First-principles data

Crystal; System; Method; Remark; Result
free-standing (111) slab of polar orthorhombic (Pca21) HfO2 with 5 cation layers; polarization along c, 2 OH⁻ adsorbed on the positive surface and 2 H⁺ on the negative surface per 45 Å² cell; one-shot HSE06 on r2SCAN+rVV10 orbitals and geometries; "not checked against measurements; sensitive to the arrangement of H; the k-mesh can miss a band edge"; "electron affinity (from the bulk band edge, polarization's positive face) 0.15 eV; electron affinity (from the bulk band edge, polarization's negative face) 0.08 eV"
a free-standing (110) film of 2 cation layers cut from non-polar orthorhombic (Pbcn) ZrO2; indexed on a 5.0 × 5.6 × 5.2 Å cell, bare, held to its symmetry; HSE06 on r2SCAN+rVV10 geometries; "not checked against measurements; the Pbcn crystal isn't quite a minimum; keeps its phase only while its symmetry is held; the k-mesh can miss a band edge"; electron affinity (from the bulk band edge, mean of both faces) 1.15 eV
freestanding Hf0.5Zr0.5O2 membrane with (100) faces and 6 cation layers, derived from the antipolar orthorhombic Pbca polymorph; indices for lattice parameters 10.0, 5.2 and 5.1 Å, cation planes alternately Hf and Zr, ε_biaxial = +1.5%, pristine surfaces; one-shot HSE06 on r2SCAN+rVV10 orbitals and geometries; "not checked against measurements; the k-mesh can miss a band edge"; electron affinity (from the bulk band edge, mean of both faces) 3.01 eV